Task: estimate the r²SCAN+rVV10 result for BiRhCa (#62).
Answer: K_0 83 GPa

Task: estimate the r²SCAN+rVV10 result for ordered In0.75Ga0.25P (#215).
Answer: K_0 75 GPa

Q: What does r²SCAN give for V6SnO12 (#148)?
A: The K_0 is 222 GPa.

Q: What does r²SCAN give for SnZnCu2Te2Se2 (#5)?
A: The K_0 is 57 GPa.